Simulation summary

dissociation of adsorbed CHC(O)CHC(O)O into adsorbed CC(O)CHC(O)O and H on Rh(100) | rev-vdW-DF2 | TS C···H distance (bond cleavage) 1.53 Å | magnitude of the imaginary frequency at the transition state in the rigid-slab approximation 730 cm-1 | net charge on the adsorbate at the saddle point (Bader partitioning) -1.29 e | change in forward activation energy on including zero-point energy -0.14 eV
the reaction CH3CH(CH3)OH* → CH3C(CH3)OH* + H* on Ru(0001) precovered with 1.3 dmbd per nm², 1.59 nm² cell, dmbd: 2,3-dimethylbutadiene | rev-vdW-DF2 | TS C···H distance (bond cleavage) 1.47 Å | magnitude of the imaginary frequency at the transition state in the rigid-slab approximation 825 cm-1 | net charge on the adsorbate at the saddle point (Bader partitioning) -0.12 e | change in forward activation energy on including zero-point energy -0.17 eV